First-principles data

Q: What does r2SCAN+rVV10 give for C12H17Cl3N2Pd (P-1)?
A: The conduction-band effective mass 13° off the ac-plane normal is 6.4 m_e, the conduction-band effective mass at 15° from [10−1] is 18 m_e and the electron effective mass m* along a direction tilted 19° from the reciprocal axis a* is 33 m_e.